At the PBEsol on HSE06 geometries level, a substitutional ruthenium impurity at the zirconium site in m-ZrO2 (charge 0, spin 1, about C1 symmetry, nucleus: O with 3 Zr at 2.07 to 2.15 Å, 2.8 Å from the atom with the most spin) shows an isotropic ¹⁷O hyperfine coupling a of -5.67 MHz, an axial ¹⁷O hyperfine coupling b (A∥ = a + 2b) of -2.63 MHz, a quadrupole coupling eQVzz/h of ¹⁷O of 1.38 MHz and a net spin on the atom (in its Voronoi cell) of 0.034 electrons.

At the r2SCAN on HSE06 geometries level, a missing oxygen atom complexed with a substitutional hafnium impurity at the aluminum site in α-Al2O3 (charge -2, spin 1/2, about C1 symmetry, nucleus: O with 4 Al at 1.86 to 2.03 Å, 3.39 Å from the atom with the most spin) (remark: in a test radical the isotropic part was over 25% off the all-electron value) shows an isotropic ¹⁷O hyperfine coupling a of -51.1 MHz and an axial ¹⁷O hyperfine coupling b (A∥ = a + 2b) of -5.15 MHz.

According to hybrid DFT (HSE06), Zn on Mg's site in MgO in Fm-3m (charge +1, spin 1/2, about D2h symmetry, nucleus: O with 6 Mg at 2.08 to 2.12 Å, 3.0 Å from the atom with the most spin, mean of 4 alike) has an isotropic ¹⁷O hyperfine coupling a of -0.59 MHz, an axial ¹⁷O hyperfine coupling b (A∥ = a + 2b) of -1.76 MHz, a quadrupole coupling eQVzz/h of ¹⁷O of -0.34 MHz, a field-gradient asymmetry η of 0.50, a net spin on the atom (in its Voronoi cell) of 0.010 electrons and a net p spin on the atom (in its PAW sphere) of 0.009 electrons.

At the hybrid DFT (HSE06) level, a substitutional titanium impurity at the hafnium site complexed with a substitutional fluorine impurity at the oxygen site in ferroelectric orthorhombic HfO2 (charge -1, spin 1, on the O site with 3 Hf at a mean 2.10 Å, about C1 symmetry, nucleus: O with 3 Hf at 2.09 to 2.18 Å and 1 Ti at 2.23 Å, 2.23 Å from the atom with the most spin) (remark: the electron may be partly the host's own) shows an isotropic ¹⁷O hyperfine coupling a of 1.10 MHz, an axial ¹⁷O hyperfine coupling b (A∥ = a + 2b) of 0.85 MHz, a quadrupole coupling eQVzz/h of ¹⁷O of -1.24 MHz, a field-gradient asymmetry η of 0.78, a net spin on the atom (in its Voronoi cell) of 0.036 electrons and a net p spin on the atom (in its PAW sphere) of 0.005 electrons.

According to hybrid DFT (HSE06), interstitial hydrogen complexed with a substitutional titanium impurity at the hafnium site in hafnon (HfSiO4) (charge 0, spin 1/2, about C1 symmetry, nucleus: O with 1 Si at 1.62 Å, 1 Hf at 2.11 Å and 1 Ti at 2.17 Å, 2.17 Å from the atom with the most spin) has an isotropic ¹⁷O hyperfine coupling a of 2.35 MHz, an axial ¹⁷O hyperfine coupling b (A∥ = a + 2b) of -0.70 MHz, a net spin on the atom (in its Voronoi cell) of 0.000 electrons and a net p spin on the atom (in its PAW sphere) of -0.004 electrons.

According to hybrid DFT (HSE06), a substitutional technetium impurity at the tin site in cassiterite (SnO2) (charge 0, spin 3/2, about D2h symmetry, nucleus: O with 3 Sn at 2.06 Å, 4.26 Å from the atom with the most spin, mean of 8 alike) has an isotropic ¹⁷O hyperfine coupling a of -0.55 MHz, an axial ¹⁷O hyperfine coupling b (A∥ = a + 2b) of -0.20 MHz, a quadrupole coupling eQVzz/h of ¹⁷O of 6.67 MHz, a field-gradient asymmetry η of 0.10, a net spin on the atom (in its Voronoi cell) of 0.002 electrons and a net p spin on the atom (in its PAW sphere) of 0.001 electrons.

According to hybrid DFT (HSE06), interstitial lithium complexed with a substitutional germanium impurity at the silicon site in quartz (SiO2) in #154 (charge 0, spin 1/2, about C1 symmetry, nucleus: O with 1 Si at 1.61 Å, 1 Li at 1.87 Å and 1 Ge at 1.88 Å, 1.88 Å from the atom with the most spin) (remark: this charge is never the stable one) has an isotropic ¹⁷O hyperfine coupling a of -25.3 MHz, an axial ¹⁷O hyperfine coupling b (A∥ = a + 2b) of -2.01 MHz, a quadrupole coupling eQVzz/h of ¹⁷O of -5.70 MHz, a field-gradient asymmetry η of 0.31, a net spin on the atom (in its Voronoi cell) of 0.012 electrons and a net s spin on the atom (in its PAW sphere) of 0.003 electrons.